Calculated properties

aluminum nitride (AlN) in No. 186, wurtzite structure, in tension along [10-10], other stresses relaxed
functional: DFT (r2SCAN)
transverse strain along [-12-10] at 15% tensile strain: -1.7 %
transverse strain along [-12-10] at 15.6% tensile strain: -1.4 %

Ge in Fd-3m, in compression along [111], other stresses relaxed
functional: DFT (r2SCAN)
lateral strain ε_lat normal to the plane containing the load axis and [1-10] at 0.8% longitudinal compressive strain: 0.1 %
lateral strain ε_lat normal to the plane containing the load axis and [1-10] at 2% longitudinal compressive strain: 0.3 %
lateral strain ε_lat normal to the plane containing the load axis and [1-10] at 4% longitudinal compressive strain: 0.7 %
lateral strain ε_lat normal to the plane containing the load axis and [1-10] at 6% longitudinal compressive strain: 1.1 %
lateral strain ε_lat normal to the plane containing the load axis and [1-10] at 8% longitudinal compressive strain: 1.6 %
lateral strain ε_lat normal to the plane containing the load axis and [1-10] at 10% longitudinal compressive strain: 2.3 %

Al in No. 225, under a constant hydrostatic pressure of 4 GPa, in tension along [100], other stresses relaxed, stress and strain counted from the hydrostatic state
functional: DFT (r2SCAN)
remark: past the first instability in r2SCAN
transverse strain along [010] at 20% tensile strain: -3.7 %
transverse strain along [010] at 22.5% tensile strain: -3.9 %
transverse strain along [010] at 25% tensile strain: -4.1 %
transverse strain along [010] at 27.5% tensile strain: -4.3 %
transverse strain along [010] at 30% tensile strain: -4.5 %
transverse strain along [010] at 32.5% tensile strain: -4.7 %

C in Fd-3m, in tension along [100], other stresses relaxed
functional: DFT (r2SCAN)
transverse strain along [010] at 15% tensile strain: -0.3 %
transverse strain along [010] at 17.5% tensile strain: -0.2 %
transverse strain along [010] at 20% tensile strain: 0.1 %
transverse strain along [010] at 22.5% tensile strain: 0.4 %
transverse strain along [010] at 25% tensile strain: 0.7 %
transverse strain along [010] at 27.5% tensile strain: 1.1 %

molybdenum silicide (MoSi2) in No. 139, C11b structure, under a constant hydrostatic pressure of 8 GPa, in tension along [001], other stresses relaxed, stress and strain counted from the hydrostatic state
functional: DFT (r2SCAN)
transverse strain ε_⊥ orthogonal to [100] and the load under an applied tensile strain of 1%: -0.2 %
transverse strain ε_⊥ orthogonal to [100] and the load under an applied tensile strain of 2.5%: -0.5 %
transverse strain ε_⊥ orthogonal to [100] and the load under an applied tensile strain of 5%: -0.9 %
transverse strain ε_⊥ orthogonal to [100] and the load under an applied tensile strain of 7.5%: -1.4 %
transverse strain ε_⊥ orthogonal to [100] and the load under an applied tensile strain of 10%: -1.8 %

Ru in P63/mmc, in tension along [10-10], other stresses relaxed
functional: DFT (r2SCAN)
transverse strain ε_⊥ orthogonal to [-12-10] and the load under an applied tensile strain of 15%: -3.9 %
transverse strain ε_⊥ orthogonal to [-12-10] and the load under an applied tensile strain of 17.5%: -5.0 %
transverse strain ε_⊥ orthogonal to [-12-10] and the load under an applied tensile strain of 20%: -6.2 %

gallium arsenide (GaAs) in No. 216, ordered alloy with Si on 1 of 8 As sites, neutral Ga8As7Si cell of symmetry F-43m, in tension along [111], other stresses relaxed
functional: DFT (r2SCAN)
transverse strain ε_⊥ orthogonal to [1-10] and the load under an applied tensile strain of 1%: -0.2 %
transverse strain ε_⊥ orthogonal to [1-10] and the load under an applied tensile strain of 2.5%: -0.6 %
transverse strain ε_⊥ orthogonal to [1-10] and the load under an applied tensile strain of 5%: -1.0 %
transverse strain ε_⊥ orthogonal to [1-10] and the load under an applied tensile strain of 7.5%: -1.4 %
transverse strain ε_⊥ orthogonal to [1-10] and the load under an applied tensile strain of 10%: -1.6 %
transverse strain ε_⊥ orthogonal to [1-10] and the load under an applied tensile strain of 12.5%: -1.9 %

Si in No. 227, ordered alloy with B on 1 of 16 Si sites, neutral Si15B cell of symmetry F-43m, in tension along [111], other stresses relaxed
functional: DFT (r2SCAN)
transverse strain ε_⊥ orthogonal to [1-10] and the load under an applied tensile strain of 1%: -0.2 %
transverse strain ε_⊥ orthogonal to [1-10] and the load under an applied tensile strain of 2.5%: -0.5 %
transverse strain ε_⊥ orthogonal to [1-10] and the load under an applied tensile strain of 5%: -1.0 %
transverse strain ε_⊥ orthogonal to [1-10] and the load under an applied tensile strain of 7.5%: -1.4 %
transverse strain ε_⊥ orthogonal to [1-10] and the load under an applied tensile strain of 10%: -1.7 %
transverse strain ε_⊥ orthogonal to [1-10] and the load under an applied tensile strain of 12.5%: -1.8 %

W in Im-3m, in tension along [210], other stresses relaxed
functional: DFT (r2SCAN)
transverse strain along [001] at 1% tensile strain: -0.2 %
transverse strain along [001] at 2.5% tensile strain: -0.6 %
transverse strain along [001] at 5% tensile strain: -1.1 %
transverse strain along [001] at 7.5% tensile strain: -1.6 %
transverse strain along [001] at 10% tensile strain: -2.1 %
transverse strain along [001] at 12.5% tensile strain: -2.7 %